First-principles data

| Compound | System | Theory | Remark | Result |
|---|---|---|---|---|
| (101) face of alpha-cristobalite SiO2 carrying 4.9 hydroxyls per square nanometre as single silanols | C atom (in C8H14HfNO; bonded to H, 2 C and Hf; one of 5 alike) of the adsorbed product of the step O-Hf(C5H5)(NMe2)2* + MeOH → O-Hf(C5H5)(NMe2)(OMe)* + HNMe2 (earlier: HfCp(NMe2)3 binds at O-H and loses NMe2 as HNMe2), adsorbate coverage of 0.61 per nm² | PBEsol ΔSCF on r2SCAN+rVV10 geometries | not checked against measurements; the product may have lower forms | core-level C 1s binding-energy shift (relative to C bonded to H, 2 C and Hf in gaseous HfCp(NMe2)3) 0.30 eV |
| Ru(0001) with 1 ML of H in fcc sites | C atom (in a molecule with no bond to the surface; bonded to 2 H and 2 C; one of 2 alike) of intact adsorbed Ru(EtCp)2, adsorbate coverage of 0.99 per nm² | r2SCAN ΔSCF on r2SCAN+rVV10 geometries | not checked against measurements | core-level C 1s binding-energy shift (relative to C bonded to 2 H and 2 C in gaseous Ru(EtCp)2, after adding the adsorbate-free surface's work function) -1.01 eV; initial-state part of the C 1s shift (relative to C bonded to 2 H and 2 C in gaseous Ru(EtCp)2, after adding the adsorbate-free surface's work function) 0.28 eV; final-state (screening) part of the C 1s shift (relative to C bonded to 2 H and 2 C in gaseous Ru(EtCp)2, after adding the adsorbate-free surface's work function) -1.29 eV |
| SiO2/4H-SiC (polar faces) | C atom (bonded to 4 Si at 1.87 to 2.01 Å; 2.9 Å from the defect's centre; 1.5 Å into the 4H-SiC from the interface at the Si face (0001) of 4H-SiC) at a C vacancy (charge 0; 3.8 Å into the 4H-SiC from the interface at the Si face (0001) of 4H-SiC) in a stack | r2SCAN ΔSCF on HSE06 geometries | atoms' shifts narrowly missed their lab check; one small model of the interface | core-level C 1s binding-energy shift (relative to the mean line inside the 4H-SiC without the defect) 0.33 eV |
| hydroxylated monoclinic HfO2(-111), with 2.3 terminal OH and 2.3 bridging OH per nm² | C atom (in C12H30N4W; bonded to 3 H and C; 4.7 Å above the adsorbate-free surface's top heavy atom; one of 3 alike) of reacted W(NtBu)2(NMe2)2 (turned into C12H31N4OW (with OH from the slab, on Hf and O)), coverage 0.57 per nm² | PBEsol ΔSCF on r2SCAN+rVV10 geometries | not checked against measurements; other products may be lower | core-level C 1s binding-energy shift (relative to C bonded to 3 H and C in gaseous W(NtBu)2(NMe2)2) 0.17 eV |
| (0001)-oriented α-Al2O3 with its surface hydroxylated to 15.3 bridging OH per nm² | C atom (in a molecule with no bond to the surface; bonded to 2 H and 2 C; one of 2 alike) of intact adsorbed tricarbonyl(1,3-cyclohexadiene)ruthenium, adsorbate coverage of 0.73 per nm² | PBEsol ΔSCF on r2SCAN+rVV10 geometries | not checked against measurements | core-level C 1s binding-energy shift (relative to C bonded to 2 H and 2 C in gaseous Ru(chd)(CO)3) -0.82 eV |
| clean (100) surface of germanium with p(2×2) ordering of buckled dimers | C atom (in C9H24HfN3; bonded to 3 H and N; one of 3 alike) of the adsorbed product of the step Hf(NEtMe)4 → Hf(NEtMe)3* + NEtMe*, adsorbate coverage of 0.78 per nm² | r2SCAN ΔSCF on r2SCAN+rVV10 geometries | not checked against measurements; the product may have lower forms | core-level C 1s binding-energy shift (relative to C bonded to 3 H and N in gaseous Hf(NEtMe)4, a mean over 4 such atoms) -0.23 eV; initial-state part of the C 1s shift (relative to C bonded to 3 H and N in gaseous Hf(NEtMe)4, a mean over 4 such atoms) 1.45 eV; final-state (screening) part of the C 1s shift (relative to C bonded to 3 H and N in gaseous Hf(NEtMe)4, a mean over 4 such atoms) -1.68 eV |
| NH2/NH-terminated β-Si3N4(0001) with 6.0 NH2 nm⁻² and 6.0 NH nm⁻² | C atom (in C4H12N2Sb; bonded to 3 H and N; one of 4 alike) of the adsorbed product of the step N-H* + Sb(NMe2)3 → N-Sb(NMe2)2* + HNMe2, adsorbate coverage of 0.67 per nm² | PBEsol ΔSCF on r2SCAN+rVV10 geometries | not checked against measurements; the product may have lower forms; less sure, as electrons probably drifted into a level that the hole pulls down | core-level C 1s binding-energy shift (relative to C bonded to 3 H and N in gaseous Sb(NMe2)3) -1.17 eV |
| pristine (010) facet of Pnma NiSi (smallest lattice constant b) | C atom (bonded to O and Co) of intact adsorbed CoCp(CO)2, adsorbate coverage of 0.89 per nm² | PBEsol ΔSCF on r2SCAN+rVV10 geometries | not checked against measurements; the thin slab distorts; the surface is metastable, as it has a lower form; partly dissociated, with a bond stretched by over 18% | core-level C 1s binding-energy shift (relative to C bonded to O and Co in gaseous CoCp(CO)2, after adding the adsorbate-free surface's work function) -2.22 eV |
| pristine tungsten (110) substrate | C atom (in CH3; bonded to 3 H, and to 3 W of the surface) of the adsorbed product of the step SiMe3* → SiMe2* + Me* (earlier: SiMe3(NMe2) dissociates at its bond to NMe2), adsorbate coverage of 0.88 per nm² | PBEsol ΔSCF on r2SCAN+rVV10 geometries | not checked against measurements; the product may have lower forms | core-level C 1s binding-energy shift (relative to C bonded to 3 H and Si in gaseous SiMe3(NMe2), after adding the adsorbate-free surface's work function) -0.19 eV |
| wurtzite ZnO(10-10) face after fluorination to 11.9 F atoms per nm² | C atom (bonded to 3 H and C) of intact adsorbed EtOH, adsorbate coverage of 0.75 per nm² | HSE06 ΔSCF on r2SCAN+rVV10 geometries | not checked against measurements; the surface is metastable, as it has a lower form | core-level C 1s binding-energy shift (relative to C bonded to 3 H and C in gaseous EtOH) 0.17 eV |
| pristine molybdenum (110) substrate | C atom (bonded to H, O and 2 C; one of 4 alike) of intact adsorbed Ti(OiPr)4, adsorbate coverage of 0.65 per nm² | RPBE ΔSCF on r2SCAN+rVV10 geometries | not checked against measurements | core-level C 1s binding-energy shift (relative to C bonded to H, O and 2 C in gaseous Ti(OiPr)4, after adding the adsorbate-free surface's work function) -0.54 eV |
| pristine TiN(100) | C atom (bonded to H, 2 C and Mg; one of 6 alike) of intact adsorbed MgCp2, adsorbate coverage of 0.86 per nm² | PBEsol ΔSCF on r2SCAN+rVV10 geometries | not checked against measurements; partly dissociated, with a bond stretched by over 18%; the hole is probably overscreened in this small cell; a charge-transfer final state, so the main line may lie higher | core-level C 1s binding-energy shift (relative to C bonded to H, 2 C and Mg in gaseous MgCp2, after adding the adsorbate-free surface's work function) -1.83 eV |
| hydroxyl-covered monoclinic ZrO2(001) with a bridging OH density of 7.5 × 10¹⁴ cm⁻² | C atom (in C6H16HfN2; bonded to 3 H and C; C-C 1.52 Å) of the adsorbed product of the step O-H* + O-Hf(NEtMe)3* → (O)2Hf(NEtMe)2* + HNEtMe (earlier: Hf(NEtMe)4 binds at O-H and loses NEtMe as HNEtMe), adsorbate coverage of 0.93 per nm² | HSE06 ΔSCF on r2SCAN+rVV10 geometries | not checked against measurements; the product may have lower forms | core-level C 1s binding-energy shift (relative to C bonded to 3 H and C in gaseous Hf(NEtMe)4) 0.06 eV |
| bare θ-TaN(0001), ending in Ta | C atom (in C2H5O; bonded to 3 H and C) of reacted EtOH (split into C2H5O (on Ta) and H (on Ta)), adsorbate coverage of 1.12 per nm² | RPBE ΔSCF on r2SCAN+rVV10 geometries | not checked against measurements; the surface is metastable, as it has a lower form; other products may be lower | core-level C 1s binding-energy shift (relative to C bonded to 3 H and C in gaseous EtOH, after adding the adsorbate-free surface's work function) -0.79 eV |